Simulation summary

| formula | symmetry | method | remark | volume [Å³ per atom] |
|---|---|---|---|---|
| tetragonal Ag-Ni-Sn compound Ag2NiSn | P4/nmm, #129 | HSE06 | doubtful: it relaxed to a cell whose proportions differ from the given one's by over 8% | 16.7 |